Computed values

anti-rutile Ti2N | r²SCAN | density 4.95 g/cm³ | energy above competing phases -52 meV/atom | cohesive energy 6.18 eV/atom | states at Fermi level 0.45 per eV per atom [expt.: density = 4.913 g/cm³ (X-ray density)]
ZnSiTe3 (C2/m, monoclinic) | r2SCAN+rVV10 | density 4.85 g/cm³ | cohesive energy 3.00 eV/atom
Fe2Co4NiCu (I4/mmm) | r²SCAN | density 8.74 g/cm³ | cohesive energy 4.58 eV/atom | states at Fermi level 0.733 per eV per atom
Ba2P2S6 (P21/c, monoclinic) | r²SCAN | density 3.32 g/cm³ | energy above competing phases -67 meV/atom | cohesive energy 4.25 eV/atom
Cs3CoCl5 (I4/mcm, tetragonal) | r2SCAN+U+rVV10 | density 3.53 g/cm³ | energy above competing phases -13 meV/atom
Sc2CCl2 (R-3m, rhombohedral) | r2SCAN+rVV10 | density 3.19 g/cm³ | energy above competing phases -59 meV/atom | cohesive energy 5.63 eV/atom
Zr8O (P-3m1, trigonal) | r²SCAN | density 6.50 g/cm³ | cohesive energy 6.04 eV/atom | states at Fermi level 0.637 per eV per atom
LaTh6Au3 (P63mc, hexagonal) | r²SCAN | density 11.79 g/cm³ | energy above competing phases 57 meV/atom | cohesive energy 5.38 eV/atom | states at Fermi level 1.23 per eV per atom
LuTeF (P63/mmc, hexagonal) | r2SCAN+rVV10 | density 7.78 g/cm³ | energy above competing phases 107 meV/atom | cohesive energy 5.39 eV/atom
PbFeU6O16 (Fm-3m, cubic) | r2SCAN+U+rVV10 | density 10.51 g/cm³ | energy above competing phases 29 meV/atom | states at Fermi level 0.40 per eV per atom
Th3Bi4 (I-43d, cubic) | r²SCAN | density 11.28 g/cm³ | energy above competing phases -90 meV/atom | cohesive energy 4.65 eV/atom
Ca2N3 (R-3m, rhombohedral) | GGA-PBE | density 2.52 g/cm³ | energy above competing phases 5 meV/atom | cohesive energy 4.51 eV/atom | states at Fermi level 0.46 per eV per atom